Computed values

an O vacancy near the interface of Al2O3 on cation-terminated In0.5Ga0.5As(001), 0.1 Å into the In0.5Ga0.5As from interface 1, the upper cation-terminated (001) face of In0.5Ga0.5As against Al2O3; TASK (remark: one site in one model; one charge is only metastable; the same calculation in HSE06 missed its lab check); (+2/+1) charge transition level above the VBM of In0.5Ga0.5As: -0.48 eV; (+2/0) charge transition level above the VBM of In0.5Ga0.5As: -0.50 eV; (+1/0) charge transition level above the VBM of In0.5Ga0.5As: -0.53 eV; (0/-1) charge transition level above the VBM of In0.5Ga0.5As: 3.03 eV; (0/-2) charge transition level above the VBM of In0.5Ga0.5As: 2.06 eV; (-1/-2) charge transition level above the VBM of In0.5Ga0.5As: 1.09 eV